With LDA, we obtain for a Ga_Zn center in ordered Mg0.5Zn0.5Ni2 in F-43m (1 of 4 replaced) (remark: doubtful: it includes the strain energy of another functional's geometry) a substitution energy of -0.25 eV.
Calculations on a Ba_Ca center in PdCaBN in P4/nmm (1 of 16 replaced) with r2SCAN+SOC (remark: doubtful: it includes the strain energy of another functional's geometry) yield a substitution energy of 1.16 eV.
Calculations on a Fe_Rh center in Rh4TiMg3 in P4/mmm (1 of 16 replaced) with PET-OMat-S (machine-learned potential) yield a substitution energy of 1.84 eV.
Calculations on Pd substituting for Ag in AgCuAu2Sn2 in C2/m (1 in 6) with HSE yield a substitution energy of -1.02 eV.
With r2SCAN+rVV10, we obtain for B substituting for Si in Mg2SiO4 in P-3m1 (1 in 6) a substitution energy of 4.20 eV.
With TM, we obtain for a Li_Zn center (site 1 of 4) in Zn4Cd4S7Te in Pm (1 of 8 replaced) (remark: doubtful: it includes the strain energy of another functional's geometry) a substitution energy of -0.47 eV.
Calculations on a Si_Al center in β-AlCo (1 of 16 replaced) with r²SCAN yield a substitution energy of 0.21 eV.
With GGA-PBEsol, we obtain for a Te_Cu center in wurtzite-stannite CdCu2SiSe4 (1 of 8 replaced) a substitution energy of 2.09 eV.
Calculations on a B_Si center in CdSiAs2 in P-4m2 (1 of 8 replaced) with GGA-PBEsol yield a substitution energy of 1.07 eV.
With HSE, we obtain for a Cs_Fr center in AgFr2AsBr6 in Fm-3m (1 of 8 replaced) a substitution energy of -0.15 eV.
Calculations on a Bi_Sn center in SnCdPSb in P1 (1 of 10 replaced) with r2SCAN+SOC (remark: doubtful: it includes the strain energy of another functional's geometry) yield a substitution energy of 1.20 eV.
With MACE-MPA-0 (machine-learned potential), we obtain for a Bi_Sn center (site 2 of 2) in ordered Sn0.375Si0.625 in I-42m (1 of 15 replaced) a substitution energy of 0.72 eV.
With GGA-PBEsol, we obtain for a Ga_Al center (5-fold site) in ordered BaIn2.5Al1.5 in C222 (1 of 9 replaced) a substitution energy of -0.29 eV.
Calculations on a Cu_Cd center in chalcopyrite SnCdAs2 (1 of 8 replaced) with HSE (remark: doubtful: it includes the strain energy of another functional's geometry) yield a substitution energy of 1.09 eV.
Calculations on a Ti_Mo center in Ga2Mo2C in P63/mmc (1 of 16 replaced) with r²SCAN (remark: doubtful) yield a substitution energy of -1.54 eV.
With r²SCAN, we obtain for a Zn_Fe center (next to 8 Fe) in D03-ordered AlFe3 (1 of 24 replaced) a substitution energy of 0.53 eV.
Calculations on a Cl_Se center in B1 ScSe (1 of 16 replaced) with r²SCAN yield a substitution energy of 1.08 eV.
Calculations on a Si_Al center in AlRhZrMg in F-43m (1 of 8 replaced) with MS1 (remark: doubtful: it includes the strain energy of another functional's geometry) yield a substitution energy of 0.99 eV.
With HSE06+D3(BJ), we obtain for a Sc_Zr center (site 1 of 3) in Zr3HfS7Se in P3m1 (1 of 9 replaced) (remark: doubtful: it includes the strain energy of another functional's geometry) a substitution energy of 0.81 eV.
Calculations on a N_Se center (6-fold site) in Ti3Se4 in P63/m (1 of 16 replaced) with HSE yield a substitution energy of 0.78 eV.
With PET-OMat-S (machine-learned potential), we obtain for As substituting for S in Zn4SSe3 in P-43m (1 in 4) a substitution energy of 1.83 eV.
With LDA, we obtain for a Ni_Zn center in sphalerite (ZnS) (1 of 16 replaced) (remark: doubtful: it includes the strain energy of another functional's geometry) a substitution energy of 2.00 eV.
Calculations on a Bi_Si center in ZrSiO4 in I41/amd (1 of 8 replaced) with PET-OMat-S (machine-learned potential) yield a substitution energy of 8.83 eV.
With GGA-PBEsol, we obtain for a N_O center (site 3 of 5) in TiLu2SiO7 in Cm (1 of 21 replaced) a substitution energy of 5.25 eV.